Computed values

The band of the scissor of BH2 bonded to two Si (one mode per cell) at the reacting site after the step BH3(g) + H* → BH2* + H2(g) (at a surface Si atom) on H/Si(001)-(2×1) (lateral cell size 2.4 nm²) was studied in r2SCAN+rVV10 (remark: not checked against measurements; this method's intensities are noisy on Si and Ge, and weak ones by twofold or more; the product may have lower forms), where its surface-normal component of the infrared intensity per cell equals 5.2 km/mol.

Within GGA-PBEsol, the band of the bend of OH bonded to two Hf (the highest in wavenumber of 5 such; one mode per cell) on amorphous HfO2 with 6.7 OH per nm² (1.2 nm² cell) (remark: not checked against measurements; one small patch, and a learned potential made the glass) is found to have a surface-normal component of the infrared intensity per cell of 2.3 km/mol.

The band of the skeletal bend at CH bonded to two C (mixed with the bend of CH bonded to two C and Cu; C-C stretch of CH bonded to two C; the 2nd highest in wavenumber of 5 such; one mode per cell) at the reacting site after the step aniline → NHPh* + H* (aniline dissociates at a bond to H) on clean Cu(111) surface (lateral cell size 0.9 nm²) was studied in rev-vdW-DF2 (remark: not checked against measurements; the product may have lower forms), where its surface-normal component of the infrared intensity per cell equals 1.1 km/mol.

The band of the rock of CH3 bonded to Si (the highest in wavenumber of 3 such; 2 modes per cell) at the reacting site after the step N-H* + SiMe2(NMe2)2 → N-SiMe2(NMe2)* + HNMe2 on β-Si$_3$N$_4$(0001) surface terminated with 6.0 NH$_2$ and 6.0 NH per nm² (lateral cell size 1.5 nm²) was studied in r2SCAN+rVV10 (remark: not checked against measurements; the product may have lower forms), where its surface-normal component of the infrared intensity per cell equals 1.3 km/mol.

The band of the torsion of OH bonded to Ge (2 modes per cell) on fully passivated Ge(100)-2×1 with one OH on each dimer atom along one side of the row and one H on each along the other (lateral cell size 1.3 nm²) was studied in r2SCAN+rVV10 (remark: not checked against measurements; this method's intensities are noisy on Si and Ge, and weak ones by twofold or more), where its surface-normal component of the infrared intensity per cell equals 8.7 km/mol.

Within GGA-PBEsol, the band of the antisymmetric deformation of CH3 bonded to Si (16 modes per cell) on α-cristobalite SiO2(101) with 4.9 Si-CH3 per nm² (lateral cell size 1.6 nm²) (remark: not checked against measurements; rough, from few k-points) is found to have an IR intensity per cell summed over both in-plane directions of 76 km/mol.

Within GGA-PBEsol, the band of the umbrella of SiH3 bonded to Si (one mode per cell) at the reacting site after the step Si2H6(g) → Si2H5* + H* (at the two atoms of one dimer (bare Si and bare Si)) on clean Si0.25Ge0.75(001)-2×1 (lateral cell size 2.5 nm²) (remark: not checked against measurements; the product may have lower forms) is found to have a surface-normal component of the infrared intensity per cell of 13 km/mol.

The band of the antisymmetric Ru-N stretch of NH2 bonded to two Ru (one mode per cell) at the reacting site after the step NH3 → NH2* + H* (NH3 dissociates at a bond to H) on clean Ru(0001) surface (lateral cell size 1.0 nm²) was studied in r2SCAN+rVV10 (remark: not checked against measurements; the product may have lower forms), where its surface-normal component of the infrared intensity per cell equals 0.0 km/mol.

The band of the symmetric Si-C stretch of CH3 bonded to Si (mixed with the motion of the slab's own bonds; rock of CH3 bonded to Si; one mode per cell) at the reacting site after the step O-H* + SiMe3(NMe2) → O-SiMe3* + HNMe2 on amorphous Al$_2$O$_3$ with a surface OH density of 7.2 nm⁻² (lateral cell size 1.1 nm²) was studied in r2SCAN+rVV10 (remark: not checked against measurements; one small patch, and a learned potential made the glass; the product may have lower forms), where its surface-normal component of the infrared intensity per cell equals 6.0 km/mol.

Within rev-vdW-DF2, the band of the In-O stretch of OH bonded to Hf and In (mixed with the skeletal bend at Hf bonded to three Cl and two O; skeletal bend at OH bonded to three In; one mode per cell) at the reacting site after the step O-H* + HfCl4 → O-HfCl3* + HCl on hydroxylated bixbyite-type In$_2$O$_3$(111) (3.4 bridging OH nm⁻²) (lateral cell size 1.8 nm²) (remark: not checked against measurements; noisy force constants; the product may have lower forms; less sure, as it couples to atoms that were held) is found to have a surface-normal component of the infrared intensity per cell of 12 km/mol.

The band of the bend of SiH bonded to two C and Si (the lower in wavenumber of 2 such; one mode per cell) at the reacting site after the step C2H2(g) → C2H2* (at the two atoms of one dimer (bare Si and bare Si)) on otherwise H-covered 3C-SiC(001)-2×1 (lateral cell size 1.5 nm²) was studied in GGA-PBEsol (remark: not checked against measurements; the product may have lower forms; less sure, as it couples to atoms that were held; rough, from few k-points), where its IR intensity per cell summed over both in-plane directions equals 290 km/mol.

Within r2SCAN+rVV10, the band of the antisymmetric deformation of NH3 bonded to Al (mixed with the scissor of NH2 bonded to Al; 7 modes per cell) on AlN(0001) with NH$_2$ and NH$_3$ coadsorbed in a 3:1 ratio and occupying all top-layer Al sites (lateral cell size 1.0 nm²) (remark: not checked against measurements; the slab has an unscreened polarization field) is found to have a surface-normal component of the infrared intensity per cell of 29 km/mol.